Simulation summary

r2SCAN run on Pb1 U1 [I4_1/amd] finished: density = 12.6 g cm⁻³; vs experimental value: density 13.27 g/cm³ (tetragonal, related to α-ThSi2, X-ray density, X-ray powder diffraction)
r2SCAN+rVV10 run on Ba2 In1 Sb1 Se5 [Cmc2_1] finished: density = 5.59 g cm⁻³; vs experimental value: Ba2 In1 Sb1 Se5 (orthorhombic): density 5.65 g/cm³ (153 K, calculated from X-ray cell)
r2SCAN run on As2 Ba1 Ir1 Pd1 [I-4m2] (remark: elastically unstable) finished: density = 8.79 g cm⁻³
r2SCAN+rVV10 run on Sr4InN [Cmcm] (remark: elastically unstable) finished: density = 4.06 g cm⁻³
r2SCAN run on Sr2Mg4Au3Zn [P-4m2] finished: density = 6.45 g cm⁻³
r2SCAN run on Sn2 Ta5 V1 [P-4m2] finished: density = 13.7 g cm⁻³
r2SCAN run on KHSiO3 [Cmce] finished: density = 2.48 g cm⁻³
r2SCAN+U run on Fe2 O4 V1 [C2/m] finished: density = 5.00 g cm⁻³
r2SCAN run on CaRhIrAs2 [I-4m2] (remark: elastically unstable) finished: density = 8.57 g cm⁻³
r2SCAN+U run on B1 Mg2 O5 Ti1 [Pbam] finished: density = 3.54 g cm⁻³
r2SCAN+rVV10 run on C7H9Br4NTi [Aea2] finished: density = 2.53 g cm⁻³
r2SCAN run on B1 Co3 [Pnma] finished: density = 8.43 g cm⁻³; vs experimental value: density 8.131 g/cm³ (X-ray)